Simulation summary

Re_4 cluster on α-cristobalite SiO₂(101) with 4.9 single silanols per nm², lowest form found, unreacted with the surface / HSE06+D3(BJ)//r²SCAN+rVV10 (remark: the same calculation in r2SCAN+rVV10 missed its lab check; may include a change of the surface itself; rests on an intact structure that is metastable against reacting with the surface) / Eb/n relative to isolated adatoms (positive = attractive) 2.59 eV / per-atom atomization energy of the supported cluster, to free atoms and the bare surface 3.03 eV / energy required to break up into separate 2- and 2-atom clusters on the surface 5.01 eV
Ge dangling bond with two Ge and one Si back-bond near the SiO₂/Si₀.₂₅Ge₀.₇₅(001) interface, the Si₀.₂₅Ge₀.₇₅ relaxed, 0.5 Å into the Si0.25Ge0.75 from interface 2, total charge 0, reaction: Ge• + H2O → Ge-OH + H / r²SCAN+rVV10 (remark: one path at one site in one model; the released atom ends up bonded, not free; an end point may not be fully relaxed; the path dips below its end; not checked against measurements) / reaction energy 1.55 eV
gas-phase reaction MoO2(acac)2 + SiH3NHSiH3 → MoO(N(SiH3)2)(acac)2(OH), second reactant: a molecular model of an imide bridge; surface modeled: silicon nitride; acac: acetylacetonate / PW6B95-D3(BJ)//ωB97X-D3(BJ) (remark: not checked against measurements) / molar reaction enthalpy ΔrH at T = 298 K 31.0 kJ mol⁻¹
TiAl₃ (titanium trialuminide) (I4/mmm), rhodium at the titanium position, rich limits set by the pure elements or spontaneous vacancies, ignoring other compounds / PBEsol on r²SCAN geometries (remark: not checked against measurements) / defect formation energy of dissolved Rh, Ti-rich chemical potentials, bulk Rh reference -0.08 eV / defect formation energy of dissolved Rh, Al-rich chemical potentials, bulk Rh reference -1.70 eV
AlN(0001), with OH on three in four of the top Al atoms and H2O on the rest, surface O atom (bonded to H and Al; accepting an H bond from N, donating an H bond to O; level with the adsorbate-free surface's top heavy atom) beside reacted HNMe2 (turned into C2H8N (with H from the slab, with no bond to the surface)), coverage 1.00 per nm² / HSE06 ΔSCF on r²SCAN+rVV10 geometries (remark: its lab check passed, but had no case like this; the slab has an unscreened polarization field; the surface is metastable, as it has a lower form; the slab's own field lowers the top's lines by roughly 0.55 eV against the substrate's; other products may be lower) / O 1s core-level binding energy (CLBE, from the surface's pre-adsorption vacuum level, aligned to one measured peak) 536.01 eV
gas-phase dissociative ionization e⁻ + P(NH2)(NHtBu)2 → P(NHtBu)2⁺ + NH2 + 2 e⁻ / B2GP-PLYP-D3(BJ)//ωB97X-D3(BJ) (remark: not checked against measurements) / reaction threshold energy from thermochemistry at 0 K 8.45 eV
SiH₂I₂* dissociation to SiH₂I* + I* on the (112) face of Si-terminated tetragonal MoSi₂ carrying 9.7 CO per nm², 1.24 nm² cell / RPBE//rev-vdW-DF2 (remark: the layer has a lower arrangement that the search missed; the barrier may be too high, as the path starts above the reactants' lowest state; the surface itself rearranges; counts from the reactant's rearranged layer; the top may be too high, as its layer is in a higher form than the reactant's; may include a further rebuilding of the surface; it binds differently on the clean surface) / ΔΔE_TS (covered − clean, each vs. gas phase) 2.51 eV
*BH₃ → *BH₂ + *H on Ru(0001) predosed with fluorine to 11.8 atoms nm⁻², 1.02 nm² cell / rev-vdW-DF2 (remark: this method missed its lab check on clean surfaces' barriers; the barrier may be too high, as the path starts above the reactants' lowest state) / Ea of the reverse step, with the products adsorbed apart as the reference 0.93 eV
the reaction CH3CCHCCH* → CH2CCHCCH* + H* on Sc/Si-terminated ScSi(010) (axes c < a < b) / r²SCAN+rVV10//rev-vdW-DF2 (remark: not checked against measurements) / energy of reaction with all species adsorbed separately 0.13 eV
hydroxylated wurtzite ZnO(0001), with 5.6 bridging OH per nm², surface Zn atom (bonded to 3 O, and to Cl of the adsorbate; 1.3 Å below the adsorbate-free surface's top heavy atom) beside intact adsorbed AlCl3, coverage 0.92 per nm² / HSE06 ΔSCF on r²SCAN+rVV10 geometries (remark: its lab check passed, but had no case like this; the slab has an unscreened polarization field; partly dissociated, with a bond stretched by over 18%; the slab's own field lowers the top's lines by roughly 0.2 eV against the substrate's; its calibration, in a metal, may not carry over; at best metastable, as a reacted form is lower; a bond of the surface opens) / Zn 2p3/2 core-level binding energy (CLBE, from the surface's pre-adsorption vacuum level, aligned to one measured peak) 1024.66 eV
a shorted capacitor of polar (Pca21) Hf0.5Zr0.5O2 (001) between Ti-ended TiN(111) electrodes, 8 cation planes thick, ordered alloy, rock-salt TiN strained to fit the film, abrupt single-domain model, polarization counted from cubic fluorite, with Pt in place of the metal of the electrode's first plane at its top interface, polarized away from the top interface, planes counted from the interface that the polarization points away from / r²SCAN+rVV10 (remark: not checked against measurements; an electrode reconstructed; the film became distorted at an interface) / DOS(EF) of cation plane 1 0.017 per eV per cation / DOS(EF) of cation plane 2 0.0011 per eV per cation / DOS(EF) of cation plane 3 9.9e-05 per eV per cation / DOS(EF) of cation plane 4 2.2e-05 per eV per cation / DOS(EF) of cation plane 5 0.00023 per eV per cation / DOS(EF) of cation plane 6 0.0050 per eV per cation
Ge–Ge bond-breaking reaction of NH₄⁺/HF₂⁻ with GeH(GeH₃)₂-GeH₃, a cluster model for germanium, in water, 3 further explicit waters, etchant at 1 mol/L, its parts already together, direct path with no adduct / ωB97M-V/SMD//B3LYP-D4 (remark: this method missed its lab check; no saddle was found, so a constrained structure stands in for it) / Gibbs energy at 25 °C of transition state 1 (Ge–F formation with Ge–Ge scission) with respect to the infinitely separated reactants 156.6 kJ mol⁻¹